Simulation summary

Cd substituting for Si in beta-MoSi2 (P6222) (1 in 18) was studied in r²SCAN, where its substitution energy E_sub equals 2.28 eV.
Within PET-OMat-S (machine-learned potential), Ba4Pd4Li3AgZn4 (R3m) is found to have a cell volume per atom of 25.3 Å^3/atom.
In5N2As2Sb (11-20) (R3m) (film thickness 4.0 Å) was studied in GGA-PBEsol, where its valence band maximum below the vacuum level equals 5.13 eV.
Within sX-LDA, a neutral La vacancy in LaYZnAl (F-43m) (32 atoms/cell) is found to have a density of states within about 0.4 eV of the Fermi energy of 0.713 states/eV per atom.
A Na substitutional on Si in Zr2Si (I4/mcm) (6.25% Na doping) was studied in HISS, where its density of states within about 0.4 eV of the Fermi energy equals 0.360 states/eV per atom.
Within r2SCAN+rVV10, neutral Ta on the Zn site (next to 12 Zn) in TaZn7 (Fm-3m) (in the tantalum-rich limit, using a cell of 32 atoms) (remark: doubtful) is found to have an energy of formation of -0.37 eV.
Fe substituting for W in V2W (Fd-3m) (25% Fe) was studied in PBEsol+DMFT, where its largest long-lived d-shell local moment in the paramagnetic state equals 1.506 μB and its max. d-shell μ_inst equals 2.275 μB.
CrGa2Sb2 (010) (Ibam) (film thickness 5.8 Å) was studied in TASK, where its magnetization M equals 0.59 Bohr magnetons per atom.
Fe4Pt4Ni (100) (I4/mmm) (film thickness 8.1 Å) was studied in HISS, where its E_vac − E_F equals 4.38 eV.
A slab model of the (0001) surface of MgAg3Zn3 (thickness ≈ 9 Å, indices referred to the ordered cell, Cu substituted for the outermost Ag) was studied in r²SCAN (remark: doubtful), where its density of states within about 0.2 eV of the Fermi energy equals 0.467 states/eV per atom.
Within r2SCAN+rVV10, BaSrNiMoO6 (F-43m) (remark: doubtful: the cell and its end members may not have kept one structure) is found to have an enthalpy of mixing ΔH_mix from the Fm-3m end members Ba2NiMoO6 and Sr2NiMoO6 of 7.248 meV per atom.
Sc4Pd2AgIn (10-10) (R-3m) (film thickness 5.5 Å) was studied in HSE06, where its density of states within about 0.2 eV of the Fermi energy equals 0.571 states/eV per atom.
Within MACE-MPA-0 (machine-learned potential), Ta2MoMn (P4/mmm) is found to have a cell volume per atom of 15.8 Å^3/atom.
Within mBEEF, a Sr substitutional on Ba (site 1 of 2) in Ba4La3YTe8 (R-3m) (1 of 8 replaced) (remark: doubtful: it includes the strain energy of another functional's geometry) is found to have a substitution energy E_sub of 0.44 eV.
Within BEEF-vdW, the (11-20) surface of Ba5Sr2Au2 (P-3m1) (8.9 Å film) is found to have an E_vac − E_F of 2.62 eV.
A vanadium substitutional on S in RbTlS2O8 (R32) (1 of 8 replaced) was studied in DD-RSH-CAM, where its total spin magnetic moment of the cell equals 1 μB.